Simulation summary

We ran HISS on a sulfur dopant on a phosphorus site in La₃Rh₉P₂ in P3̄m1, no. 164 (1 in 4) and found that its mean density of states in a window of roughly ±0.4 eV centred on E_F is 0.384 states/eV per atom.